compound & space group & theory & short-range HFX fraction αSR (tuned) [%] & ⟨r²⟩ − ⟨r⟩² of the Wannier function used for tuning [Å²] \\
\hline
Sc2Te3 (scandium(III) telluride) & Fddd & an optimally tuned hybrid (PBE-based) & 34.0 & 3.30 \\